DFT results

Q: What does MACE-MPA-0 (machine-learned potential) give for Ag3CuAl6 [P3m1]?
A: The bulk modulus is 75 GPa.

Task: estimate the B1WC result for Cd2HgZnTe4 [Cm] ([001]–[010] shear strain: +4.5%).
Answer: calculated smallest direct gap 0.970 eV

Task: estimate the mBEEF result for CdAl2Te4 [P-42m].
Answer: formation energy -0.57 eV/atom

Q: What does HSE06 give for Si3GeSn2 [P3m1] ((0001)-plane biaxial strain: -2%)?
A: The density of states within about 0.4 eV of the Fermi level is 0.120 states/eV per atom.